Q: What does VASP (PBE) give for 10 µm of 2H-C, doped to 2e15 cm⁻³?
A: The V$_{BD}$ is 2750 V and the electron drift velocity at breakdown is 1.52 10⁷ cm/s.

Q: What does VASP (mBJ) give for a 20-micron zincblende SiC film with a doping level of 4 x 10^15 cm^-3?
A: The V$_{BD}$ is 1280 V, the peak E-field at breakdown is 1.34 MV/cm and the electric field F at α$_{e}$ = 10⁴ cm⁻¹ is 1.52 MV/cm.